Relaxed structures from a DFT study of the gas-phase abstraction NiCl2 + SiCl3 → NiCl + SiCl4

They can include metastable forms and fragments. Learned potentials proposed many of the starting structures.

The products' complex (5 Cl, 1 Ni and 1 Si atoms, doublet), relaxed in ωB97X-D3(BJ):
7
pbc="F F F"
Ni 1.163 0.837 -0.598
Cl 2.334 0.945 -2.359
Cl 1.007 0.061 1.613
Cl -1.181 1.315 -0.459
Si -0.698 -0.4 0.553
Cl -0.467 -1.99 -0.637
Cl -2.158 -0.767 1.888

The products' complex (5 Cl, 1 Ni and 1 Si atoms, doublet), relaxed in ωB97X-D3(BJ):
7
pbc="F F F"
Ni 0.52 1.209 1.237
Cl 2.157 0.77 2.467
Cl -1.137 1.491 -0.223
Cl 1.404 -0.372 -1.383
Si -0.484 -0.435 -0.715
Cl -0.76 -1.668 0.841
Cl -1.701 -0.995 -2.224
